Calculated properties

bare Ru(0001) vs. methylated a-SiO2 as a SiOCH model (2.8 nm⁻² Si-CH3, 1.4 nm⁻² OH), initial uptake of bis(ethylcyclopentadienyl)ruthenium after the inhibitor trimethylamine (100 Pa; a layer with a one-molecule gap in each cell wherever it stays), precursor at 10 Pa / transition-state theory on r2SCAN+rVV10 (no better than guessing on published processes) (remark: this method missed its lab check on sticking probabilities; first steps on ideal surfaces, not a film's selectivity; one patch of a glass that a learned potential made; the slab may have a lower form; this approach missed its lab check on selectivity; uptake on Ru(0001) may be too high; uptake on SiOCH may be too high) / log10 of the uptake rate on Ru(0001) over that on SiOCH (250 °C): 18.6 / log10 of the uptake rate on Ru(0001) over that on SiOCH (350 °C): 15.6